Simulation summary

Calculations on titanium-doped 2H-WSe2 (P63/mmc) at a doping level of 6.7×10²⁰ atoms/cm³ (4.17% W-site substitution) (layered crystal in bulk form, neutral dopant superlattice, r2SCAN+rVV10 cell parameters of the undoped host, SOC excluded) with LAK on r2SCAN+rVV10 geometries (remark: not checked against measurements; its carriers are neither clearly free nor bound) yield a dopant-induced shift of the lowest split conduction-band-edge level in the minority spin channel of 0.025 eV, a minority-spin CB edge spectral weight in the lowest split component of 43 %, a doping-induced energy shift of the second-lowest CBM sublevel, minority spin of 0.080 eV, a spectral weight of the 2nd-lowest sublevel of the split CB edge for minority spin of 27 %, a shift on doping of the third-lowest level of the split conduction band edge (minority spin) of 0.137 eV and a percentage spectral weight of the third-lowest split CBM level, minority-spin channel of 26 %.

Calculations on AlP (F-43m) with O replacing 1.56% of the P atoms (3.8×10²⁰ cm⁻³) (periodic doping, neutral charge state, lattice vectors held at pristine r2SCAN values, 3m symmetry at the dopant, SOC off) with LAK on r2SCAN geometries (remark: not checked against measurements) yield a dopant-induced shift of the lowest split conduction-band-edge level in the minority spin channel of -0.202 eV, a minority-spin CB edge spectral weight in the lowest split component of 18 %, a doping-induced energy shift of the second-lowest CBM sublevel, minority spin of 0.023 eV, a spectral weight of the 2nd-lowest sublevel of the split CB edge for minority spin of 66 %, a shift on doping of the third-lowest level of the split conduction band edge (minority spin) of 0.272 eV and a percentage spectral weight of the third-lowest split CBM level, minority-spin channel of 15 %.

With r2SCAN on r2SCAN+rVV10 geometries, we obtain for 2H-WS2 (P63/mmc) doped on the S site to I/(I + S) = 6.25% (2.3×10²¹ cm⁻³) (layered crystal in bulk form, neutral dopant superlattice, r2SCAN+rVV10 cell parameters of the undoped host, SOC excluded) (remark: not checked against measurements) a doping-induced shift of the lowest level of the split conduction band edge of -0.507 eV, a Bloch spectral weight of the lowest-lying level of the split CB edge of 28 %, a doping-induced energy shift of the second level from the bottom of the split CB edge manifold of -0.148 eV and a spectral weight of the second-lowest level formed by splitting of the conduction band edge Ec of 54 %.

Calculations on β-Ga2O3 (C2/m) with Ta on 4.17% of the Ga sites (1.6×10²¹ cm⁻³) (periodic array of neutral dopants, site beside 6 O, at the undoped r2SCAN lattice, site symmetry m, no spin-orbit coupling) with DFT-r2SCAN (remark: not checked against measurements) yield a doping-induced shift of the lowest sublevel of the split conduction band edge (majority spin) of -0.016 eV, a spectral weight of the lowest majority-spin level of the split conduction band minimum of 90 %, a ΔE on doping (2nd-lowest sublevel of the split CB edge, majority spin) of 0.425 eV and a majority-spin weight of the second-lowest level split from the CBM of 8 %.

Calculations on AlN (P63mc) with Sn on 1.39% of the Al sites (6.7×10²⁰ cm⁻³) (periodic array of neutral dopants, at the undoped r2SCAN lattice, no spin-orbit coupling) with LAK on r2SCAN geometries (remark: not checked against measurements; the conduction band edge is ill-defined) yield a dopant-induced shift of the lowest split conduction-band-edge level in the minority spin channel of -0.576 eV, a minority-spin CB edge spectral weight in the lowest split component of 41 %, a doping-induced energy shift of the second-lowest CBM sublevel, minority spin of 0.214 eV and a spectral weight of the 2nd-lowest sublevel of the split CB edge for minority spin of 55 %.

With TASK on r2SCAN geometries, we obtain for heavily Ge-doped AlN (P6₃mc) at a doping level of 6.7×10²⁰ cm⁻³ (1.39% of Al replaced) (periodically repeated neutral dopants, lattice constants fixed at the undoped r2SCAN values, no SOC) (remark: not checked against measurements; the conduction band edge is ill-defined) a dopant-induced shift of the lowest split conduction-band-edge level in the minority spin channel of -0.736 eV, a minority-spin CB edge spectral weight in the lowest split component of 26 %, a doping-induced energy shift of the second-lowest CBM sublevel, minority spin of 0.160 eV and a spectral weight of the 2nd-lowest sublevel of the split CB edge for minority spin of 70 %.

Calculations on Si3Ge (P-4m2) with Ti on 6.25% of the Ge sites (7.5×10²⁰ cm⁻³) (ordered alloy, periodic array of neutral dopants, at the undoped r2SCAN lattice, no spin-orbit coupling) with HSE06 on r2SCAN geometries (remark: not checked against measurements) yield a doping-induced shift of the lowest level of the split conduction band edge of -0.079 eV, a Bloch spectral weight of the lowest-lying level of the split CB edge of 56 %, a doping-induced energy shift of the second level from the bottom of the split CB edge manifold of 0.295 eV and a spectral weight of the second-lowest level formed by splitting of the conduction band edge Ec of 31 %.

Calculations on HfS2 (P-3m1) with Re on 11.1% of the Hf sites (1.7×10²¹ cm⁻³) (bulk layered crystal, periodic array of neutral dopants, at the undoped r2SCAN+rVV10 lattice, no spin-orbit coupling) with LAK on r2SCAN+rVV10 geometries (remark: not checked against measurements) yield a doping-induced shift of the lowest sublevel of the split conduction band edge (majority spin) of -2.082 eV, a spectral weight of the lowest majority-spin level of the split conduction band minimum of 14 %, a ΔE on doping (2nd-lowest sublevel of the split CB edge, majority spin) of 0.190 eV and a majority-spin weight of the second-lowest level split from the CBM of 76 %.